When HfTi$_{2}$Os$_{3}$Al$_{6}$ (Imm2) is calculated with DFT-PBEsol, the θ$_{D}$ from the mean sound velocity is 313.1 K. We ran DFT-PBEsol on MoNb$_{2}$TaC$_{4}$ (Pmmm) and found that its θ$_{D}$ from the mean sound velocity is 687.4 K. We ran hybrid DFT (HSE06) on NbAuAl2 (P4/mmm) and found that its θ$_{D}$ from the mean sound velocity is 303.4 K. When TiCoCu (Cmcm) is calculated with DFT-PBEsol, the θ$_{D}$ from the mean sound velocity is 419.7 K. When Cd$_{7}$S$_{4}$Te$_{3}$ (Imm2) is calculated with PET-MAD-S 1.6 (machine-learned potential), the θ$_{D}$ from the mean sound velocity is 179.4 K. When CsK$_{3}$Te$_{2}$ (P-4m2) is calculated with DFT-PBEsol, the θ$_{D}$ from the mean sound velocity is 124.2 K. We ran DFT-PBEsol on trigonal BiNbBaO₆ (P312) and found that its θ$_{D}$ from the mean sound velocity is 292.8 K. When Cs$_{3}$KH$_{4}$ (Cmmm) is calculated with hybrid DFT (HSE06), the θ$_{D}$ from the mean sound velocity is 166.6 K. We ran DFT-PBEsol on MgZr$_{2}$Au (P4mm) and found that its θ$_{D}$ from the mean sound velocity is 260.8 K. We ran PET-OMAD-S (machine-learned potential) on Sr$_{2}$AuSb (P4/mmm) and found that its θ$_{D}$ from the mean sound velocity is 199.2 K. When CsGaF4 (P4/mmm) is calculated with DFT-PBEsol, the θ$_{D}$ from the mean sound velocity is 323.0 K. When Ag$_{2}$GaBS$_{4}$ (I-4) is calculated with DFT (LDA), the θ$_{D}$ from the mean sound velocity is 289.9 K.